Simulation summary

r2SCAN+rVV10 gives a single Mo adatom on Ir-substituted Ru(0001) (Ir in 1/4 of the top layer) (remark: the added element's arrangement is assumed) a d_min(adatom–Ru) at the saddle point of the lowest-energy hopping path of 2.21 Å, a h_TS of the easiest hop (zero at the clean surface's outermost atom) of 1.76 Å, a Bader charge in the transition state (TS) of the easiest hop of 0.58 e and an unsigned Hirshfeld spin moment of the adatom in the transition state for the easiest hop of 0.00 Bohr magnetons.